r²SCAN run on trigonal Au6 La2 Sn1 (P-3m1, trigonal) finished: calculated band gap = 0.0 eV
HSE run on BaLa2MgO5 (Immm) finished: calculated band gap = 4.0 eV